[GGA-PBEsol] orthorhombic V₄WRu intermetallic (Cmmm), (001) biaxial strain, ε = -2% (remark: without LO-TO splitting): highest optical phonon frequency at Γ = 351 cm⁻¹
[r²SCAN] tetragonal ordered Sc₀.₄Ga₀.₂Al₀.₄N (I4̄m2), cell parameters taken from In₂GaAl₂N₅: low-frequency dielectric constant = 11.0
[rev-vdW-DF2] Ru2Ni2GeSi (P4mm): electronic density of states near the Fermi level (within about 0.2 eV) = 1.164 states/eV per atom, spin polarization near E_F = -21.90 %, largest atomic spin magnetic moment = 0.631 μB
[r²SCAN] hexagonal perovskite BaNiO₃, (101̄0) biaxial strain, ε = +0.75%: strain energy per atom = 1.033 meV per atom, average in-plane stress (tensile positive) = 1.656 GPa